Computed values

When a sheet of In3GaSe3S (+1.2% biaxial strain in its plane) is calculated with DFT-r2SCAN (remark: doubtful), the electron affinity is 4.12 eV.

We ran MS2 on a sheet of WS2 and found that its electron affinity is 3.88 eV.

We ran DFT-PBEsol on a freestanding sheet of H₂MnO₂ (in-plane ε_xx = ε_yy = +1%) and found that its electron affinity is 1.64 eV.

We ran DFT-HSE06 on a freestanding sheet of TiSSe and found that its electron affinity is 5.43 eV.

We ran HSE03 on a sheet of Bi2InSbTe6 (remark: doubtful) and found that its electron affinity is 4.50 eV.

We ran HSE06@PBE on a freestanding sheet of NbWReS₆ (uniaxially strained in-plane by +1%, normal to a shortest lattice vector) (remark: doubtful: the step to a band edge, which was taken from another method's bands, may not hold here) and found that its electron affinity is 4.13 eV.

When a freestanding sheet of Bi₂Se₂Te is calculated with DFT (LDA), the electron affinity is 4.98 eV.

When a sheet of WSeTe (+2% uniaxial strain in its plane, at right angles to a shortest lattice vector, other dimensions held) is calculated with DFT-PBEsol, the electron affinity is 3.57 eV.

We ran DFT-r2SCAN on a freestanding sheet of TiSTe (in-plane ε_xx = ε_yy = +2%) (remark: doubtful) and found that its electron affinity is 5.00 eV.

When a sheet of PtS2 (on the lattice of PtSe2) is calculated with DFT-HSE06, the electron affinity is 4.72 eV.

We ran revPBE on a sheet of HfSnSeS3 (+0.8% uniaxial strain in its plane, at right angles to a shortest lattice vector) and found that its electron affinity is 6.07 eV.

When a freestanding sheet of BN (in-plane ε_xx = ε_yy = +1%) is calculated with DFT-PBE, the electron affinity is 1.29 eV.

We ran HSE06@PBE on a freestanding sheet of Ge₂NBr (lattice parameters set to Ge₂NI values) and found that its electron affinity is 3.98 eV.

We ran DFT-PBE on a sheet of CdSn5O6 (remark: doubtful) and found that its electron affinity is 3.62 eV.

We ran HSE06@PBE on a freestanding sheet of ordered Ge₀.₂₅Sn₀.₇₅O and found that its electron affinity is 2.39 eV.

When a freestanding sheet of GeBi₂Te₄ (in-plane ε_xx = ε_yy = -1%) is calculated with vdW-DF-cx (remark: doubtful), the electron affinity is 4.68 eV.

When a freestanding sheet of PtPdSe₂S₂ (in-plane ε_xx = ε_yy = -0.8%) is calculated with DFT-HSE06, the electron affinity is 4.01 eV.

When a freestanding sheet of ordered ZrS₁.₂₅Se₀.₇₅ (in-plane ε_xx = ε_yy = +0.8%) is calculated with HSE06@PBE, the electron affinity is 4.77 eV.

We ran DFT-PBEsol on a freestanding sheet of HfS₂ and found that its electron affinity is 5.18 eV.

When a sheet of SnZnS2 is calculated with DFT-PBEsol (remark: doubtful), the electron affinity is 4.43 eV.

When a freestanding sheet of SnSb₂Te₄ (in-plane ε_xx = ε_yy = +1.6%) is calculated with PBE+SOC, the electron affinity is 4.65 eV.

We ran DFT (LDA) on a freestanding sheet of SnSSe (remark: doubtful) and found that its electron affinity is 5.29 eV.

We ran DFT (LDA) on a freestanding sheet of Cu₂MnBr₆ (in-plane ε_xx = ε_yy = +0.75%) and found that its electron affinity is 5.84 eV.

When a sheet of HfZrSiGeTe8 (+2% uniaxial strain along a shortest lattice vector, other dimensions held) is calculated with revPBE, the electron affinity is 3.94 eV.